Simulation summary

According to r2SCAN meta-GGA, layered perovskite Nb₂Sr₂O₇ (#36) has an electron effective mass of 1.07 m_0.